At the ωB97X-D3(BJ) level, gaseous AlMe(OMe)2⁺ (doublet, cation of: dimethoxo(methyl)aluminium) shows a center-to-ligand Al-C separation of 1.905 angstrom, a shortest Al–O bond length (central atom to ligand) of 1.648 angstrom, a maximum centre-to-ligand Al–O distance of 1.902 angstrom, a minimum C-Al-O angle of 113 °, a max. bond angle C-Al-O of 146 ° and an O–Al–O angle of 101 °. According to ωB97X-D3(BJ), the reactant complex for Al(CH3)3 + Si(NH2)4 → Al(NHSi(NH2)3)(CH3)2 + CH4 in the gas phase (singlet; second reactant: a molecular model of an amino group; surface modeled: silicon nitride) has a d(Al–C) for the bond broken by the reaction of 1.98 angstrom, an Al-C MBO (bond broken on reaction) of 1.04, a d(H–N) for the bond broken by the reaction of 1.02 angstrom, a H-N MBO (bond broken on reaction) of 0.91, a d(Al–N) for the bond formed by the reaction of 2.07 angstrom and a Mayer bond order of the Al–N bond formed in the reaction of 0.51. At the ωB97X-D3(BJ) level, the product complex of the gas-phase ligand exchange Co(CH2CHCH2)(CO)3 + AlH3 → CoH(CO)3 + AlH2(CH2CHCH2) (singlet) shows a d(Al–C) for the bond formed by the reaction of 1.96 angstrom and a Mayer bond order of the Al–C bond formed in the reaction of 1.04. At the PBE0-D3(BJ) level, gaseous Al(tBu)Cl2 shows a d(Al-C), centre to ligand of 1.959 angstrom, a d(Al-Cl), centre to ligand of 2.093 angstrom, an IAO partial charge of the central Al atom of 1.02 e and a net Bader charge on the Al center of 2.32 e. At the ωB97X-D3(BJ) level, gaseous AlMe(NEt2) (name: (diethylamido)(methyl)aluminium) shows a center-to-ligand Al-C separation of 1.973 angstrom, a R_Al–N of 1.789 angstrom and a bond angle ∠(C–Al–N) of 117 °. According to PBE0-D3(BJ), gaseous Al(N(CH3)2)(CH3)2 has a center-to-ligand Al-C distance of 1.956 angstrom, a center-to-ligand Al-N distance of 1.781 angstrom, an IAO partial charge of the central Al atom of 1.15 e and a q_Bader of the central Al of 2.33 e. At the ωB97X-D3(BJ) level, the transition state of the gas-phase reaction Al(CH3CH(CH3)O)(CH3)2 + HOSiH2OSiH2OH → Al(OSiH2OSiH2OH)(CH3CH(CH3)O)(CH3) + CH4 (singlet path; second reactant: a molecular model of a pair of neighbouring silanols; surface modeled: silica) shows a breaking Al–C bond length of 2.08 angstrom, a MBO of the breaking Al–C bond of 0.77, a breaking H–O bond length of 1.17 angstrom, a MBO of the breaking H–O bond of 0.43, a length of the forming Al–O bond of 1.86 angstrom and a Mayer's bond order for the nascent aluminum-oxygen bond of 0.65. At the PBE0-D3(BJ) level, gaseous Al(CH3CH(CH2)CH3)F2 shows a center-to-ligand Al-C distance of 1.94 angstrom, a center-to-ligand Al-F distance of 1.648 angstrom, an IAO partial charge of the central Al atom of 1.52 e and a q_Bader of the central Al of 2.44 e. According to PBE0-D3(BJ), gaseous Al(dmap)(CH3)2 (dmap: 1-dimethylamino-2-propoxide) has a center-to-ligand Al-C distance of 1.971 angstrom, a center-to-ligand Al-N distance of 2.073 angstrom, a center-to-ligand Al-O distance of 1.758 angstrom, an IAO partial charge of the central Al atom of 1.17 e and a q_Bader of the central Al of 2.40 e. According to ωB97X-D3(BJ), gaseous AlMe2(SMe)⁻ (doublet, anion of: (methanethiolato)dimethylaluminium) has a center-to-ligand Al-C separation of 2.008 angstrom, a R_Al–S of 2.297 angstrom, a C–Al–C angle of 113 °, a minimum C-Al-S angle of 105 ° and a max. bond angle C-Al-S of 109 °. At the ωB97X-D3(BJ) level, the transition state of the gas-phase reaction Al(CH3CH(CH3)O)(CH3)2 + B(OH)(OSiH3)2 → Al(OB(OSiH3)2)(CH3CH(CH3)O)(CH3) + CH4 (singlet path; second reactant: a molecular model of boron's hydroxyl; surface modeled: silica) shows a breaking Al–C bond length of 2.11 angstrom, a MBO of the breaking Al–C bond of 0.73, a breaking H–O bond length of 1.17 angstrom, a MBO of the breaking H–O bond of 0.42, a length of the forming Al–O bond of 1.88 angstrom and a Mayer's bond order for the nascent aluminum-oxygen bond of 0.62. At the ωB97X-D3(BJ) level, gaseous AlMe(OiPr) (name: isopropoxo(methyl)aluminium) shows a center-to-ligand Al-C separation of 1.964 angstrom, a R_Al–O of 1.698 angstrom and a bond angle ∠(C–Al–O) of 115 °.